According to DFT (PBEsol), ordered In0.5Ga0.5B3N2P2 (Cm) (remark: doubtful: the cell and its end members may not have kept one structure) has an alloy formation enthalpy from the Cm parent compounds GaB3N2P2 and InB3N2P2 of 13.45 meV per atom.